Computed values

formula; system; method; remark; result
gas-phase reaction WH(CH3)5 + H2 → WH2(CH3)4 + CH4; -; PBE0-D3(BJ)//ωB97X-D3(BJ); the same calculation in ωB97M-V missed its lab check on transition metals' reaction enthalpies; enthalpy change of the reaction at 298 K -68.9 kJ/mol
α-cristobalite SiO2(101) surface with 4.9 single silanol groups per nm²; band of the torsion of OH bonded to Si (one mode per cell) at the reacting site before the step Si-O-H* + HfCl4 → Si-O-HfCl3* + HCl (earlier: SiCl4 binds at O-H and loses Cl as HCl, then H2O replaces the grafted group's Cl with OH, releasing HCl (three times)), lateral cell size 1.6 nm²; r2SCAN+rVV10; "such values missed their lab check in r2SCAN+rVV10; less sure, as it couples to atoms that were held"; harmonic frequency 505 cm-1